Q: What does PET-OMat-S (machine-learned potential) give for AlN$_4$ScY$_2$ [R$\bar{3}$m]?
A: The ΔH$_f$ is -1.56 eV per atom.

Task: estimate the DFT-PBE result for 4H-CSi [P6$_3$mc] (remark: doubtful: it includes the strain energy of another functional's geometry).
Answer: ΔH$_f$ -0.27 eV per atom
Experimentally, it has a formation enthalpy of -66.6 kJ/mol (4H).

Task: estimate the DFT-PBEsol result for B20 CoGe [P213] (remark: doubtful: it includes the strain energy of another functional's geometry).
Answer: ΔH$_f$ -0.23 eV per atom

Task: estimate the DFT (LDA) result for IrS$_2$ [P$\bar{3}$m1].
Answer: ΔH$_f$ -0.49 eV per atom
Measurements on IrS2 (Pnma) find a formation enthalpy of -138 kJ/mol.